Calculated properties

We ran r2SCAN meta-GGA on Si migration by the interstitial mechanism in theta-Al2O3 in C2/m (path: the lowest for long-range travel along one line, charge 0) (remark: not checked against measurements) and found that its activation energy for migration under hydrostatic strain, volume change -1.5% is 0.308 eV, its activation energy for migration under hydrostatic strain, volume change +1.5% is 0.352 eV, its activation energy for migration under -2% biaxial strain in the (001) plane is 0.244 eV, its activation energy for migration under +2% biaxial strain in the (001) plane is 0.354 eV, its migration energy at -1% strain under uniaxial stress along [100] is 0.344 eV and its migration energy at +1% strain under uniaxial stress along [100] is 0.321 eV. We ran r2SCAN meta-GGA on interstitial gold (Auᵢ) diffusion in zincblende BN (path: the lowest for long-range travel, charge +1) (remark: not checked against measurements) and found that its activation energy for migration under hydrostatic strain, volume change -1.5% is 3.918 eV, its activation energy for migration under hydrostatic strain, volume change +1.5% is 3.721 eV, its minimum hopping barrier among orientations at ε_biaxial = -2% in the (001) plane is 4.479 eV, its minimum hopping barrier among orientations at ε_biaxial = +2% in the (001) plane is 3.734 eV, its migration energy at -1% strain under uniaxial stress along [110], most favorable orientation is 3.754 eV and its migration energy at +1% strain under uniaxial stress along [110], most favorable orientation is 3.669 eV. We ran r2SCAN meta-GGA on interstitial palladium (Pdᵢ) diffusion in rutile GeO₂ in P4₂/mnm (path: the lowest for long-range travel along one line, charge 0) (remark: a rival form or path lies close; not checked against measurements) and found that its activation energy for migration under hydrostatic strain, volume change -1.5% is 0.221 eV, its activation energy for migration under hydrostatic strain, volume change +1.5% is 0.164 eV, its activation energy for migration under -2% biaxial strain in the (001) plane is 0.442 eV, its activation energy for migration under +2% biaxial strain in the (001) plane is 0.029 eV, its migration energy at -1% strain under uniaxial stress along [100], most favorable orientation is 0.235 eV and its migration energy at +1% strain under uniaxial stress along [100], most favorable orientation is 0.187 eV. We ran r2SCAN meta-GGA on interstitial ruthenium (Ruᵢ) diffusion in diamond (C) (path: the lowest for long-range travel, charge 0) (remark: a change of spin could lower the barrier; a rival form or path lies close; this method missed its lab check) and found that its activation energy for migration under hydrostatic strain, volume change -1.5% is 4.276 eV, its activation energy for migration under hydrostatic strain, volume change +1.5% is 4.194 eV, its minimum hopping barrier among orientations at ε_biaxial = -2% in the (001) plane is 4.688 eV, its minimum hopping barrier among orientations at ε_biaxial = +2% in the (001) plane is 3.887 eV, its migration energy at -1% strain under uniaxial stress along [110], most favorable orientation is 4.284 eV and its migration energy at +1% strain under uniaxial stress along [110], most favorable orientation is 4.159 eV.